Q: What does SOGGA11 give for a neutral O-site vacancy (VO) (next to 2 Mo and 1 Nb) in NbMoO4 in I-4m2, no. 119 (periodic cell with 30 atoms)?
A: The density of states N(E) averaged over approximately E_F ± 0.4 eV is 0.301 states/eV per atom.

Q: What does HSE give for Zn substituting for Cu in KNa2Cu3P2 in R-3m (1 in 12)?
A: The substitution energy E_sub is 0.79 eV.

Q: What does PBEsol+DMFT give for a Sn-on-Cr substitution (SnCr) in KCrS2 (potassium chromium disulfide) in R3m, no. 160 (sublattice concentration 1/7)?
A: The maximum long-time d-shell magnetic moment in the paramagnetic phase is 3.127 Bohr magnetons and the max. d-shell μ_inst is 3.335 Bohr magnetons.

Q: What does vdW-DF2 give for the (010) surface of CaNiAl in Pbcm (3.7 Å film)?
A: The density of states N(E) averaged over approximately E_F ± 0.2 eV is 0.730 states/eV per atom.

Q: What does r2SCAN+D4 give for the (101) surface of AuCuIn4 in P4/mmm (11.1 Å film)?
A: The density of states N(E) averaged over approximately E_F ± 0.2 eV is 0.429 states/eV per atom.

Q: What does HSE give for a neutral Si vacancy (site 5 of 5) in Ru8GeSi7 in P4/mmm (32-atom cell)?
A: The density of states N(E) averaged over approximately E_F ± 0.4 eV is 0.160 states/eV per atom.

Q: What does LDA give for a Zn-on-Sb substitution (ZnSb) (site 3 of 3) in ScGeSb3Te7 in P3m1, no. 156 (sublattice concentration 1/9) (remark: doubtful)?
A: The total spin magnetic moment of the cell is 0.011 Bohr magnetons and the largest local magnetic moment (spin contribution) is 0.001 Bohr magnetons.

Task: estimate the SG4 result for the (11-20) face of ordered Cd0.4Hg0.2Zn0.4Se in R3m, no. 160 (4.2 Å thin film) (remark: doubtful: it includes the strain energy of another functional's geometry).
Answer: surface energy 0.21 J/m^2